Relaxed structures from a DFT study of Ge at the coincidence interface of Mo(110) with Ti-terminated TiN(111)

They can include metastable forms and reference structures, such as a clean host or a free molecule. Learned potentials proposed many of the starting structures, and made any amorphous part.

A slab (GeMo84N39Ti52, net moment 6.4 μB), relaxed in r2SCAN with the first 40 atoms held:
176
Lattice="7.2762 2.5725 0 -1.819 12.8626 0 0 0 33.65" pbc="T T F"
N 1.835 0.884 12.577
N 0.319 3.456 12.578
N 3.259 3.461 12.578
N 6.189 3.461 12.577
N 1.681 6.017 12.583
N 4.643 6.024 12.578
N 0.082 8.575 12.595
N 3.031 8.578 12.595
N 5.992 8.583 12.59
N -1.424 11.161 12.583
N 1.496 11.155 12.588
N 4.421 11.15 12.592
N 2.935 13.741 12.579
Ti 1.846 2.611 13.77
Ti 4.768 2.605 13.777
Ti 0.226 5.182 13.75
Ti 3.209 5.189 13.752
Ti 6.176 5.189 13.76
Ti 1.546 7.737 13.759
Ti 4.521 7.745 13.751
Ti -0.001 10.304 13.781
Ti 2.92 10.304 13.777
Ti 5.861 10.306 13.769
Ti -1.424 12.889 13.78
Ti 1.472 12.885 13.781
Ti 4.369 12.88 13.781
Mo 1.382 1.33 16.116
Mo 5.931 3.897 16.137
Mo -0.294 6.532 16.12
Mo 2.426 6.517 16.117
Mo 5.132 6.501 16.129
Mo -1.203 9.114 16.118
Mo 1.534 9.121 16.127
Mo 4.26 9.118 16.127
Mo 0.562 11.66 16.099
Mo 3.323 11.675 16.106
Mo 2.311 14.204 16.103
Mo 5.072 14.217 16.098
Mo 0.544 3.909 16.151
Mo 3.229 3.897 16.155
Ge 1.678 4.296 4.512
Ti 1.798 2.628 6.513
Ti 4.719 2.606 6.489
Ti 0.273 5.171 6.516
Ti 3.164 5.161 6.5
Ti 6.144 5.194 6.487
Ti 1.643 7.74 6.491
Ti 4.592 7.755 6.496
Ti 0.104 10.323 6.5
Ti 3.039 10.329 6.497
Ti 5.978 10.324 6.5
Ti -1.418 12.886 6.495
Ti 1.506 12.888 6.501
Ti 4.447 12.889 6.494
N 0.333 1.744 7.626
N 3.287 1.739 7.637
N 4.689 4.317 7.619
N 0.194 6.899 7.639
N 3.138 6.897 7.628
N 6.071 6.887 7.635
N 1.59 9.456 7.63
N 4.53 9.458 7.636
N 0.055 12.031 7.642
N 2.99 12.032 7.639
N 5.929 12.03 7.639
N 4.394 14.608 7.625
N 1.744 4.319 7.706
Ti 6.165 3.457 8.843
Ti 4.619 6.026 8.841
Ti 3.075 8.601 8.85
Ti 1.824 0.89 8.851
Ti 0.278 3.452 8.86
Ti 3.243 3.452 8.862
Ti 1.683 6.044 8.862
Ti 0.137 8.599 8.855
Ti 6.02 8.598 8.852
Ti -1.402 11.172 8.853
Ti 1.536 11.17 8.856
Ti 4.473 11.168 8.856
Ti 2.941 13.746 8.852
N 1.79 2.599 10.117
N 4.726 2.598 10.118
N 0.24 5.169 10.118
N 3.187 5.17 10.117
N 6.125 5.169 10.114
N 1.625 7.742 10.121
N 4.57 7.739 10.113
N 0.078 10.312 10.122
N 3.016 10.31 10.122
N 5.957 10.311 10.12
N -1.441 12.889 10.116
N 1.491 12.887 10.118
N 4.422 12.885 10.12
Ti 0.355 1.74 11.386
Ti 3.289 1.74 11.388
Ti 1.744 4.309 11.378
Ti 4.692 4.314 11.383
Ti 0.166 6.869 11.379
Ti 3.12 6.874 11.376
Ti 6.068 6.879 11.376
Ti 1.562 9.44 11.38
Ti 4.5 9.44 11.377
Ti 0.05 12.024 11.381
Ti 2.978 12.02 11.381
Ti 5.905 12.017 11.381
Ti 4.399 14.601 11.382
Mo 2.362 2.641 18.341
Mo 5.093 2.641 18.331
Mo 0.579 7.797 18.343
Mo -0.346 10.374 18.319
Mo 2.39 10.373 18.323
Mo 5.124 10.371 18.331
Mo -1.272 12.935 18.321
Mo 1.461 12.94 18.316
Mo 4.195 12.944 18.316
Mo -0.368 2.645 18.351
Mo 1.465 5.224 18.371
Mo 4.184 5.221 18.363
Mo 3.304 7.796 18.357
Mo 6.023 7.797 18.369
Mo 1.462 1.359 20.56
Mo 0.561 3.932 20.572
Mo 3.287 3.93 20.569
Mo 6.012 3.93 20.565
Mo -0.352 6.513 20.569
Mo 2.378 6.511 20.572
Mo 5.108 6.507 20.573
Mo -1.256 9.084 20.556
Mo 1.471 9.085 20.56
Mo 4.197 9.086 20.565
Mo 0.56 11.653 20.552
Mo 3.291 11.654 20.553
Mo 2.373 14.223 20.556
Mo 5.105 14.224 20.553
Mo -0.35 2.649 22.801
Mo 2.379 2.648 22.799
Mo 5.108 2.648 22.796
Mo 1.469 5.223 22.801
Mo 4.198 5.223 22.802
Mo 0.559 7.796 22.798
Mo 3.288 7.796 22.799
Mo 6.017 7.796 22.8
Mo -0.351 10.367 22.791
Mo 2.378 10.368 22.793
Mo 5.106 10.368 22.796
Mo -1.259 12.938 22.794
Mo 1.469 12.938 22.792
Mo 4.197 12.939 22.791
Mo 1.47 1.361 25.035
Mo 0.56 3.934 25.041
Mo 3.29 3.934 25.039
Mo 6.018 3.933 25.037
Mo -0.352 6.51 25.04
Mo 2.377 6.509 25.041
Mo 5.107 6.508 25.041
Mo -1.262 9.083 25.035
Mo 1.467 9.084 25.036
Mo 4.195 9.083 25.038
Mo 0.559 11.654 25.032
Mo 3.287 11.655 25.033
Mo 2.379 14.225 25.034
Mo 5.107 14.226 25.033
Mo -0.346 2.65 27.163
Mo 2.382 2.649 27.163
Mo 5.11 2.649 27.162
Mo 1.47 5.223 27.163
Mo 4.2 5.223 27.163
Mo 0.556 7.796 27.162
Mo 3.286 7.796 27.162
Mo 6.016 7.796 27.162
Mo -0.353 10.368 27.161
Mo 2.375 10.368 27.161
Mo 5.103 10.369 27.162
Mo -1.258 12.939 27.161
Mo 1.469 12.939 27.161
Mo 4.196 12.939 27.161
